Calculated properties

crystal	case	method	remark	result
OH-terminated amorphous SiO2 (4.1 OH nm⁻²)	reaction [C2H3O2]* + HfI4 → I* + [C2H3O2]HfI3 at a full inhibitor layer of acetic acid (bound by AcOH + OH* → C2H3O2* + H2O; 3.4 per nm²), less one molecule per cell,, 1.45 nm² cell	r2SCAN+rVV10	one patch of a glass that a learned potential made; the slab has a lower form	reacting Hf-O distance at the transition state 2.36 Å; reacting I-Si distance at the transition state 3.42 Å; reacting Hf-I distance at the transition state 2.82 Å; reacting O-Si distance at the transition state 1.91 Å
clean ruthenium (0001) surface	reaction Hf(OtBu)4 → Hf(OtBu)3* + OtBu* (Hf(OtBu)4 = tetrakis(tert-butoxo)hafnium) at a full inhibitor layer of (dimethylamino)trimethylsilane (bound by SiMe3(NMe2) → SiC5H14N* + ½ H2; 1.9 per nm²), less one molecule per cell,, 1.57 nm² cell	r2SCAN+rVV10	an unconfirmed saddle	reacting Hf-O distance at the transition state 3.48 Å; reacting O-Ru distance at the transition state 2.06 Å